Formula, Space group, System, Method, Result
Co3CuAl2, P4mm, +3% biaxial strain in the (001) plane, HSE06, N(E) within ~0.2 eV of EF 0.280 states/eV per atom; spin polarisation of the electronic states near the Fermi level -19.64 %; maximum local spin moment 1.861 μB; strain energy per atom 6.315 meV/atom; mean in-plane normal stress in the tension-positive convention 3.815 GPa
Au2CdGeSe2Te2, Fmm2, -, r2SCAN, N(E) within ~0.2 eV of EF 0.069 states/eV per atom
HfTiWSn, P4mm, -, r²SCAN+SOC, N(E) within ~0.2 eV of EF 0.519 states/eV per atom; mean carrier speed at the Fermi energy 3.438 10⁵ m/s
TiNb2TaC4, Pmmm, -, r2SCAN, N(E) within ~0.2 eV of EF 0.336 states/eV per atom
ZrTiPt, I4mm, -, HSE06, N(E) within ~0.2 eV of EF 0.441 states/eV per atom; mean carrier speed at the Fermi energy 6.170 10⁵ m/s
NiSc, Cmcm, -, r2SCAN, N(E) within ~0.2 eV of EF 0.716 states/eV per atom; mean carrier speed at the Fermi energy 3.454 10⁵ m/s; Voigt–Reuss–Hill shear modulus 30.92 GPa; E_VRH 84.21 GPa; νH 0.362; vL (polycrystal) 5.203 km/s
dimanganese boride, I4/mcm, -, mBEEF, N(E) within ~0.2 eV of EF 0.810 states/eV per atom
SrIrCoSi2, I-4m2, -, PBEsol, N(E) within ~0.2 eV of EF 0.350 states/eV per atom; Voigt–Reuss–Hill shear modulus 79.93 GPa; E_VRH 191.9 GPa; single-crystal elastic constant C11 241.0 GPa; single-crystal elastic constant C12 89.78 GPa; single-crystal elastic constant C13 61.44 GPa